Calculated properties

IrMo$_3$Zr$_2$ [R$\bar{3}$m] (under +1.5% shear between [11$\bar{2}$0] and [1$\bar{1}$00]) was studied in r²SCAN+SOC, where its computed band gap equals 0.0 eV. Within DFT-PBEsol, Al4BAs3Sb2 [R3m] is found to have an elastic constant C$_{44}$ of 29.42 GPa, a VRH Poisson's ratio of 0.293, a Vickers hardness (empirical model) of 4.775 GPa, a v$_L$ (polycrystal) of 5.099 km/s, a transverse sound velocity v$_t$ of the polycrystalline aggregate of 2.759 km/s and a Debye temperature (elastic) of 320.2 K.